{"formula": "Hf₂Si₂W", "sg": "P4/mbm, tetragonal", "case": "element: Hf", "xc": "r²SCAN, harmonic", "square root of the one-axis MSD of hafnium atoms at 298 K calculated with the r²SCAN functional [Å]": 0.057}